triclinic Ba₂Fe₃HP₆O₂₂ (P1̄) | r2SCAN+U | shear modulus: 40.9 GPa | Young's modulus: 104 GPa | Poisson ratio: 0.27 | density: 3.74 g/cm³ | hydrostatic bulk modulus: 69.5 GPa | universal anisotropy index: 0.93
Ti3Pd4 (R-3) | r2SCAN | nearest neighbours (Ti–Pd): 2.60 Å | nearest neighbours (Pd–Pd): 2.70 Å
orthorhombic AgIn₃Ga (Cmce) | r2SCAN | resistivity times mean free path along worst axis: 17.4 ×10⁻¹⁶ Ω m²
rhombohedral CaIr₃Ge₇ (R3̄c) | r2SCAN | theoretical band gap: 0.0 eV
rhombohedral CsK₄CuSb₂ (R3̄m) | r2SCAN+rVV10 shifted to the HSE06 gap | refractive index at 589 nm (across c): 2.89 | refractive index at 589 nm (along c): 3.80
tetragonal Fe₂HfF₈ (I4̄2m) | r2SCAN+U | energy above hull: 9 meV/atom | density: 5.65 g/cm³ | formation energy with spin-orbit coupling: -3.233 eV/atom
Ba2Au3In6 (P-62m) | r2SCAN | resistivity times mean free path along worst axis: 35.2 ×10⁻¹⁶ Ω m²
CaAl₂O₄-II | r2SCAN | bulk over shear modulus: 1.85 | longitudinal sound speed: 7.19 km/s | transverse sound speed: 4.03 km/s | mean sound speed: 4.48 km/s | Debye temperature: 575 K | minimum lattice thermal conductivity: 1.6 W/(m K)